crystal, symmetry, system, functional, remark, result
In2Hf2O7, "C2/m, no. 12", in the Sc2Hf2O7 lattice, HSE06+BSE, -, n at 589 nm including e–h interaction 2.051
Sn4PN7, "R3, no. 146", -, r²SCAN, -, crystal density 6.858 g cm⁻³; mean NN distance 1.744 Å; length of lattice vector a 7.492 Å; unit-cell edge length c 9.024 Å; mean nearest-neighbour (NN) separation for nitrogen 1.512 Å; mean nearest-neighbour (NN) separation for phosphorus 1.696 Å
WZnAl2, "I4/mmm, no. 139", -, MACE-MPA-0 (machine-learned potential), -, lowest optical-branch frequency at the BZ center (negative for an imaginary mode) 107.8 cm⁻¹
copper chromium diselenide (CuCrSe2), "R3m, no. 160", under 5 GPa, GGA-PBEsol, without LO-TO splitting, highest Γ-point phonon frequency 300 cm⁻¹
WFe3Si2, P4/mmm, -, LDA (VWN), -, DOS near E_F (about ±0.2 eV) 0.545 states/eV per atom
Tl2ZrCl4I2, "C2/m, no. 12", -, WC, doubtful: it includes the strain energy of another functional's geometry, E_form -1.33 eV atom⁻¹
CsNaCd2As2, "P-3m1, no. 164", -, HSE, -, mean atomic volume 28.7 Å^3/atom
Zr3Si4C7, "R3m, no. 160", -, r²SCAN, doubtful, mean electronic dielectric constant ε_∞ 12.15; polarization-averaged long-wavelength refractive index 3.486